LiNi2Si (Fm-3m) was studied in DFT (PBEsol), where its density of states within about 0.2 eV of the Fermi level equals 0.569 states/eV per atom, its mean Fermi velocity equals 5.241 10⁵ m/s, its shear modulus (Hill average) equals 69.72 GPa, its Young's modulus (Hill average) equals 183.3 GPa, its elastic constant C11 equals 202.5 GPa and its elastic constant C12 equals 145.9 GPa.